First-principles data

Q: What does SevenNet-l3i5 (machine-learned potential) give for Cd2Sn2S3Te (Pmmm) (at 4 GPa)?
A: The volume is 23.1 Å³ per atom.

Task: estimate the PBE result for Zr2BiNaO6 (R3, #146) (at 4 gigapascals).
Answer: mean electron effective mass 0.61 electron masses